Calculated properties

Crystal & Case & Theory & Remark & Result \\
\hline
isolated neutral Cu–Kr atom pair & lowest state found, positive when the dipole vector (− to +) points toward Kr & scalar-relativistic r2SCAN & - & dipole moment function μ(R) at R = 2 Å 3.04 D; dipole moment function μ(R) at R = 2.2 Å 2.77 D; dipole moment function μ(R) at R = 2.4 Å 2.37 D; dipole moment function μ(R) at R = 2.6 Å 1.93 D \\
gaseous [BMe2(OiPr)]2 & - & PBE0-D3(BJ) & - & molecular dipole 0.31 D; energy of the highest-lying occupied molecular orbital -7.97 eV; calculated E_gap (HOMO-LUMO) 7.73 eV; zero-point correction 930.3 kJ/mol; standard molar entropy S°_m(298 K) 624 J/(mol K); harmonic frequency of the strongest IR band 1394 cm^-1 \\
gaseous SnMe3 & - & PBE0-D3(BJ) & - & molecular dipole 0.38 D; energy of the highest-lying occupied molecular orbital -5.30 eV; calculated E_gap (HOMO-LUMO) 2.93 eV; zero-point correction 280.2 kJ/mol; standard molar entropy S°_m(298 K) 373 J/(mol K); harmonic frequency of the strongest IR band 776 cm^-1 \\
gaseous InMe3(C2H4) & name: (ethylene)trimethylindium & ωB97M-V without VV10//ωB97X-D3(BJ) & - & μ_tot 1.74 D \\
gaseous BiMe2Cl & - & PBE0-D3(BJ) & - & molecular dipole 3.56 D; energy of the highest-lying occupied molecular orbital -7.16 eV; calculated E_gap (HOMO-LUMO) 5.76 eV; zero-point correction 190.7 kJ/mol; standard molar entropy S°_m(298 K) 372 J/(mol K); harmonic frequency of the strongest IR band 319 cm^-1 \\
gaseous RhH(acac)(CH3) & acac: acetylacetonate & ωB97X-D3(BJ) & - & μ_tot 2.60 D \\
gaseous Zr(NHtBu)4 & - & PBE0-D3(BJ) & - & molecular dipole 0.01 D; energy of the highest-lying occupied molecular orbital -6.03 eV; calculated E_gap (HOMO-LUMO) 5.66 eV; zero-point correction 1441.3 kJ/mol; standard molar entropy S°_m(298 K) 780 J/(mol K); harmonic frequency of the strongest IR band 1250 cm^-1 \\
isolated neutral Al–Pb atom pair & lowest state found, positive when the dipole vector (− to +) points toward Pb & scalar-relativistic r2SCAN & - & dipole moment function μ(R) at R = 0.25 Å 0.23 D; dipole moment function μ(R) at R = 0.3 Å 1.42 D; dipole moment function μ(R) at R = 0.35 Å 2.75 D; dipole moment function μ(R) at R = 0.4 Å 2.93 D; dipole moment function μ(R) at R = 0.45 Å 1.62 D; dipole moment function μ(R) at R = 0.5 Å -0.61 D \\
gaseous IrBr4 & name: iridium tetrabromide & ωB97M-V without VV10//ωB97X-D3(BJ) & a ground state's spin is unsure & μ_tot 0.00 D \\
gaseous CH3NHCHCH2 & - & PBE0-D3(BJ) & - & magnitude of the electric dipole moment, μ 1.78 D; highest occupied molecular orbital (HOMO) level -5.81 eV; calculated ΔE_HOMO-LUMO 5.60 eV; vibrational zero-point energy 256.5 kJ/mol; S° at 298 K 297 J/(mol K) \\
gaseous MoSF3 & name: trifluorosulfidomolybdenum & ωB97M-V without VV10//ωB97X-D3(BJ) & - & μ_tot 0.39 D \\
gaseous InEt & - & PBE0-D3(BJ) & - & molecular dipole 0.20 D; energy of the highest-lying occupied molecular orbital -5.18 eV; calculated E_gap (HOMO-LUMO) 3.66 eV; zero-point correction 164.4 kJ/mol; standard molar entropy S°_m(298 K) 306 J/(mol K); harmonic frequency of the strongest IR band 3009 cm^-1 \\
gaseous SiH2Cl2 & - & ωB97X-D3(BJ) & - & μ_tot 1.23 D \\
an isolated pair of neutral Fe and Au atoms & lowest electronic state found, positive if the Au end is positive & scalar-relativistic r2SCAN & - & dipole moment function μ(R) at R = 0.35 Å 0.90 D; dipole moment function μ(R) at R = 0.4 Å 2.37 D; dipole moment function μ(R) at R = 0.45 Å 3.16 D; dipole moment function μ(R) at R = 0.5 Å 3.24 D; dipole moment function μ(R) at R = 0.6 Å -0.78 D; dipole moment function μ(R) at R = 0.7 Å 0.50 D \\
gaseous SiMe3(NCO) & - & PBE0-D3(BJ) & - & molecular dipole 3.16 D; energy of the highest-lying occupied molecular orbital -8.15 eV; calculated E_gap (HOMO-LUMO) 7.77 eV; zero-point correction 327.4 kJ/mol; standard molar entropy S°_m(298 K) 409 J/(mol K); harmonic frequency of the strongest IR band 2415 cm^-1 \\
gaseous SbPh3 & - & PBE0-D3(BJ) & - & molecular dipole 1.03 D; energy of the highest-lying occupied molecular orbital -6.47 eV; calculated E_gap (HOMO-LUMO) 5.74 eV; zero-point correction 714.3 kJ/mol; standard molar entropy S°_m(298 K) 547 J/(mol K); harmonic frequency of the strongest IR band 721 cm^-1 \\
gaseous [YCl3]2 & - & PBE0-D3(BJ) & - & molecular dipole 0.03 D; energy of the highest-lying occupied molecular orbital -9.25 eV; calculated E_gap (HOMO-LUMO) 6.44 eV; zero-point correction 18.7 kJ/mol; standard molar entropy S°_m(298 K) 511 J/(mol K); harmonic frequency of the strongest IR band 388 cm^-1 \\
gaseous MnI(CO)3 & name: tricarbonyliodomanganese & ωB97M-V without VV10//ωB97X-D3(BJ) & a ground state's spin is unsure & μ_tot 1.55 D \\
gaseous Ni(dmap) & name: (1-dimethylamino-2-propoxo)nickel & ωB97M-V without VV10//ωB97X-D3(BJ) & - & μ_tot 5.05 D \\
isolated neutral Be–Ta atom pair & lowest state found, positive when the dipole vector (− to +) points toward Ta & scalar-relativistic r2SCAN & - & dipole moment function μ(R) at R = 1 Å 3.11 D; dipole moment function μ(R) at R = 1.1 Å 3.06 D; dipole moment function μ(R) at R = 1.2 Å 2.85 D; dipole moment function μ(R) at R = 1.3 Å 2.47 D; dipole moment function μ(R) at R = 1.4 Å 1.20 D; dipole moment function μ(R) at R = 1.5 Å 1.57 D \\
isolated neutral Mo–Hg atom pair & lowest state found, positive when the dipole vector (− to +) points toward Hg & scalar-relativistic r2SCAN & - & dipole moment function μ(R) at R = 0.9 Å -0.16 D; dipole moment function μ(R) at R = 1 Å -3.95 D; dipole moment function μ(R) at R = 1.1 Å -4.25 D; dipole moment function μ(R) at R = 1.2 Å -4.56 D; dipole moment function μ(R) at R = 1.3 Å -1.27 D; dipole moment function μ(R) at R = 1.4 Å -1.22 D \\
isolated neutral As–Br atom pair & lowest state found, positive when the dipole vector (− to +) points toward Br & scalar-relativistic r2SCAN & - & dipole moment function μ(R) at R = 0.25 Å -0.57 D; dipole moment function μ(R) at R = 0.3 Å 2.25 D; dipole moment function μ(R) at R = 0.35 Å 1.99 D; dipole moment function μ(R) at R = 0.4 Å 1.57 D; dipole moment function μ(R) at R = 0.45 Å 0.71 D; dipole moment function μ(R) at R = 0.5 Å 0.47 D \\
gaseous MoCp(allyl)(CO)2 & name: (allyl)dicarbonyl(cyclopentadienyl)molybdenum & ωB97M-V without VV10//ωB97X-D3(BJ) & - & μ_tot 3.90 D \\
isolated neutral Ge–Ba atom pair & lowest state found, positive when the dipole vector (− to +) points toward Ba & scalar-relativistic r2SCAN & - & dipole moment function μ(R) at R = 1.3 Å 5.17 D; dipole moment function μ(R) at R = 1.4 Å 5.46 D; dipole moment function μ(R) at R = 1.5 Å 5.73 D; dipole moment function μ(R) at R = 1.6 Å 5.97 D; dipole moment function μ(R) at R = 1.8 Å 6.42 D; dipole moment function μ(R) at R = 2 Å 6.95 D \\
isolated neutral B–La atom pair & lowest state found, positive when the dipole vector (− to +) points toward La & scalar-relativistic r2SCAN & - & dipole moment function μ(R) at R = 1 Å 4.63 D; dipole moment function μ(R) at R = 1.1 Å 5.64 D; dipole moment function μ(R) at R = 1.2 Å 6.38 D; dipole moment function μ(R) at R = 1.3 Å 6.82 D; dipole moment function μ(R) at R = 1.4 Å 6.82 D; dipole moment function μ(R) at R = 1.5 Å 6.56 D \\
gaseous Ta(CH3)Br4 & - & ωB97X-D3(BJ) & - & μ_tot 1.23 D \\
gaseous Sn(acac)2 & acac: acetylacetonato & PBE0-D3(BJ) & - & molecular dipole 3.69 D; energy of the highest-lying occupied molecular orbital -6.71 eV; calculated E_gap (HOMO-LUMO) 5.43 eV; zero-point correction 589.9 kJ/mol; standard molar entropy S°_m(298 K) 572 J/(mol K); harmonic frequency of the strongest IR band 1574 cm^-1 \\
isolated neutral H–Cs atom pair & lowest state found, positive when the dipole vector (− to +) points toward Cs & scalar-relativistic r2SCAN & - & dipole moment function μ(R) at R = 2 Å 5.36 D \\
isolated neutral N–In atom pair & lowest state found, positive when the dipole vector (− to +) points toward In & scalar-relativistic r2SCAN & - & dipole moment function μ(R) at R = 1 Å 0.35 D; dipole moment function μ(R) at R = 1.1 Å 1.15 D; dipole moment function μ(R) at R = 1.2 Å 1.92 D; dipole moment function μ(R) at R = 1.3 Å 2.62 D; dipole moment function μ(R) at R = 1.4 Å 3.22 D; dipole moment function μ(R) at R = 1.5 Å 3.72 D \\
gaseous SiMe3(NMe2) & name: (dimethylamino)trimethylsilane (DMATMS) & ωB97M-V without VV10//ωB97X-D3(BJ) & - & μ_tot 0.26 D \\
an isolated pair of neutral Cs and Re atoms & lowest electronic state found, positive if the Re end is positive & scalar-relativistic r2SCAN & - & dipole moment function μ(R) at R = 1.5 Å -0.38 D; dipole moment function μ(R) at R = 1.6 Å -0.56 D; dipole moment function μ(R) at R = 1.8 Å -0.95 D; dipole moment function μ(R) at R = 2 Å -2.33 D; dipole moment function μ(R) at R = 2.2 Å -5.58 D; dipole moment function μ(R) at R = 2.4 Å -6.27 D \\
isolated neutral Li–Se atom pair & lowest state found, positive when the dipole vector (− to +) points toward Se & scalar-relativistic r2SCAN & - & dipole moment function μ(R) at R = 0.1 Å 2.04 D; dipole moment function μ(R) at R = 0.125 Å 2.59 D; dipole moment function μ(R) at R = 0.15 Å 3.03 D; dipole moment function μ(R) at R = 0.2 Å 3.38 D; dipole moment function μ(R) at R = 0.25 Å 3.56 D; dipole moment function μ(R) at R = 0.3 Å 3.69 D \\